Computed values

sodium chromium oxide (NaCr2O4) in Fd-3m, no. 227 by r2SCAN meta-GGA -> crystal density 4.16 g cm⁻³, formation energy ΔEcp relative to the most competing phases 95 meV atom⁻¹, atomization energy per atom 4.96 eV per atom, total density of states (TDOS) at EF 0.63 per eV per atom
ThSiI in P-3m1, no. 164 by optB86b-vdW -> crystal density 7.30 g cm⁻³, formation energy ΔEcp relative to the most competing phases -52 meV atom⁻¹, total density of states (TDOS) at EF 0.31 per eV per atom